rutile SnO2 (P4_2/mnm), uniaxial [001] strain of +0.75%; rigid-ion Morse (force field); energy relative to the unstrained cell: 0.724 meV/atom; uniaxial stress, positive in tension: 2.581 GPa
CoNiCuAl3 intermetallic (Amm2), +3% shear, axes [100] and [001]; PET-MAD-S 1.6 (machine-learned potential); energy relative to the unstrained cell: 4.314 meV/atom; shear stress: 3.850 GPa
thortveitite (Sc2Si2O7), -3% (001) biaxial strain; DFT (PBEsol); energy relative to the unstrained cell: 16.31 meV/atom; mean in-plane stress, positive in tension: -7.461 GPa
Ga4Se3S (R3m), -1.6% biaxial strain in the (0001) plane; PBE+D3(BJ); energy relative to the unstrained cell: 4.814 meV/atom; mean in-plane stress, positive in tension: -1.980 GPa
lead oxide PbO, free-standing 2D crystal, biaxial strain ε_∥ = +0.5%; DFT (PBE); energy relative to the unstrained cell: 0.329 meV/atom; mean in-plane stress, positive in tension: 0.247 N/m
Ni3Sn4 intermetallic (C2/m), +1% (001) biaxial strain; SevenNet-0 (machine-learned potential); energy relative to the unstrained cell: 1.048 meV/atom; mean in-plane stress, positive in tension: 0.909 GPa
aluminum hafnium zirconium carbide Al4HfZrC5 (R3m), +2.4% (0001) biaxial strain; PET-OMat-S (machine-learned potential); energy relative to the unstrained cell: 18.34 meV/atom; mean in-plane stress, positive in tension: 9.757 GPa
Mg2Zn2SeTe3 (Fmm2), under uniaxial strain of -1.5% in the [100] direction, other dimensions fixed; MACE-MPA-0 (machine-learned potential); energy relative to the unstrained cell: 1.460 meV/atom; uniaxial stress, positive in tension: -1.041 GPa
K2SeBr6 (Fm-3m), under uniaxial strain of +2% in the [111] direction, other dimensions fixed; MACE-MPA-0+D3(BJ) (machine-learned potential); energy relative to the unstrained cell: 1.223 meV/atom; uniaxial stress, positive in tension: 0.581 GPa
VO2(B) (C2/m), -1% uniaxial strain along [100]; MACE-MPA-0 (machine-learned potential); energy relative to the unstrained cell: 0.566 meV/atom; uniaxial stress, positive in tension: -1.522 GPa
GeBi2Te4, free-standing 2D crystal, biaxial strain ε_∥ = +1%; PET-OMat-S (machine-learned potential); energy relative to the unstrained cell: 1.268 meV/atom; mean in-plane stress, positive in tension: 0.831 N/m
gallium scandium oxide GaSc3O6 (R3), +1% (0001) biaxial strain; DFT (PBEsol); energy relative to the unstrained cell: 2.395 meV/atom; mean in-plane stress, positive in tension: 3.680 GPa
Si3Ge5 (P-43m), +1% (001) biaxial strain, out-of-plane dimension fixed; Tersoff (force field); energy relative to the unstrained cell: 2.591 meV/atom; mean in-plane stress, positive in tension: 1.878 GPa
barium scandium tantalum oxide Ba2ScTaO6 (P4/mmm), uniaxial [100] strain of +1%; rSCAN; energy relative to the unstrained cell: 1.110 meV/atom; uniaxial stress, positive in tension: 2.761 GPa
Mo2TeS3 (Cm), under uniaxial strain of +3% in the [001] direction, other dimensions fixed; CHGNet 0.3.0+D3(BJ) (machine-learned potential); energy relative to the unstrained cell: 7.057 meV/atom; uniaxial stress, positive in tension: 4.066 GPa
In4As3Sb (Cm), -0.8% uniaxial strain along [100]; DFT (PBEsol); energy relative to the unstrained cell: 0.476 meV/atom; uniaxial stress, positive in tension: -0.628 GPa